Simulation summary

1. AlGaV<sub>2</sub>O<sub>8</sub> (space group No. 8): WC AlVO<sub>4</sub>–GaVO<sub>4</sub> mixing energy (C2/m endmembers as reference) 5.785 meV atom⁻¹